Within rVV10, Mo2Re2S5Se3 in Pm is found to have a density of states within about 0.4 eV of the Fermi level of 0.447 states/eV per atom.